Calculated properties

Calculations on interstitial H near the interface of HfSiO4 on Si(001) (0.2 Å into the amorphous HfSiO4 from interface 2, the lower (001) face of Si against HfSiO4, bonded to 2 Si at charge +1, bonded to 1 Si at charge -1) with hybrid DFT (HSE06) (remark: one site in one model; this method missed its lab check) yield a U_eff = E(q+1) + E(q−1) − 2E(q) at q = 0 of 0.24 eV. Calculations on a molybdenum atom occupying a titanium lattice site in tetragonal TiSrO3 [#140] (charge -1, spin 3/2, about C4h symmetry, nucleus: Ti with 6 O at 1.88 to 1.99 Å, 3.9 Å from the atom with the most spin, mean of 6 alike) with hybrid DFT (HSE06) (remark: some of the distortion may be the host's own) yield a net spin within the atom's Voronoi cell of 0.084 electrons, a p-orbital spin population in the atom's PAW sphere of 0.001 electrons and an integrated d spin density inside the atomic PAW sphere of 0.084 electrons.